Simulation summary

DFT-r2SCAN run on IrCu7 in P4/mmm, neutral V_Cu (site 3 of 4), 32-atom cell finished: mean outward displacement of first-shell atoms from the defect site = -0.026 angstrom, maximum host-atom displacement Δr_max = 0.035 angstrom
r2SCANh run on OsCl4 in Cmmm, Os-site vanadium, 1 in 6 finished: calculated width of the largest electronic gap close to E_F = 1.276 eV, calculated occupied-unoccupied gap = 1.276 eV, cell spin magnetic moment = 1 Bohr magnetons, maximum local spin moment = 1.245 Bohr magnetons